Simulation summary

At the DFT (PBEsol) level, P-site As (next to 3 Ga and 1 In) in Ga2InP3 (space group Cm, monoclinic) (biaxial ε_∥ = -3.6% in (11-20) ({110} in cubic indices), 1/12 substitution) (remark: doubtful: it includes the strain energy of another functional's geometry) shows a substitution energy of 0.2 eV.
According to DFT (PBE), Al substituting for Zn in ZnN2O6 (space group Pa-3) (1 in 4) (remark: doubtful: it includes the strain energy of another functional's geometry) has a substitution energy of -1.2 eV.
According to HSE06 hybrid DFT, an atomically thin sheet of ScSbSe2Te (space group R3m, rhombohedral) (3-layer slab) (remark: doubtful: the step to a band edge, which was taken from another method's bands, may not hold here) has a theoretical E_gap of 0.0 eV.
According to DFT (PBE), the α-CaH2(100) surface (8.9 Å thick film) has an ionization energy of 5.4 eV.
According to DFT-LDA, Co2Ni3 (space group Immm) has a density of states within about 0.2 eV of the Fermi energy of 1.232 states/eV per atom, a degree of spin polarisation around E_F of -72.24 % and a largest atomic spin magnetic moment of 1.601 μB.
At the r²SCAN+rVV10 level, Ni2SbTe2 (space group P63/mmc, hexagonal) (remark: doubtful: it includes the strain energy of another functional's geometry) shows an enthalpy of formation of -0.3 eV/atom.
At the DFT-LDA level, the (11-20) surface of Pb2SSe (space group R-3m) (6.5 Å film) (remark: doubtful: it includes the strain energy of another functional's geometry) shows a surface energy γ of 0.7 J m-2.
According to DFT (PBEsol), neutral Al on the Sc site (site 1 of 2) in AlSc2N3 (space group C2/m, monoclinic) (24-atom supercell) has an average nearest-neighbor outward relaxation at the defect site of -0.064 Å and a maximum atomic displacement in the host lattice of 0.091 Å.
At the DFT (PBEsol) level, a neutral missing Ca atom in calcite CaCO3 (40-site supercell, all Δμ = 0 relative to the elemental phases) shows an energy of formation of 10.0 eV.
According to DFT-LDA, Ti3HfCa2Ba2O12 (space group P-4, tetragonal) (remark: doubtful) has an electron effective mass m* of 0.69 mₑ.
According to DFT (PBE), Mn2IrFe (space group Fm-3m, cubic) has a density of states within about 0.4 eV of the Fermi energy of 1.007 states/eV per atom, a degree of spin polarisation around E_F of 66.19 % and a largest atomic spin magnetic moment of 2.677 μB.
According to DFT (PBEsol), the TlNi2S2(100) surface (space group I4/mmm, tetragonal) (3.7 Å thick film) has a ⟨d_NN⟩ of 2.276 Å, a film thickness measured between the outermost atomic centers of 2.073 Å and a shortest interatomic contact of 2.070 Å.